DFT results

When InMn4NiSe8 in F-43m is calculated with PBEsol (remark: without LO-TO splitting), the maximum zone-center phonon frequency (no LO-TO splitting) is 259 cm⁻¹.
We ran LDA on AgKCl3 in #167 ((0001) plane strained biaxially by +0.8%) and found that its mean density of states in a window of roughly ±0.2 eV centred on EF is 0.291 states/eV per atom, its elastic strain energy is 0.484 meV/atom and its average in-plane stress (tensile positive) is 0.417 GPa.
When Cd2SnS3 in P-3m1 is calculated with optPBE-vdW (remark: doubtful: the gap is so narrow that the bands may be crossed or inverted), the calculated band gap is 0.14 eV.
We ran r2SCAN on Sn6AuCu3 in #166 (at the lattice parameters of Pd3AuSn6) and found that its calculated band gap is 0.00 eV.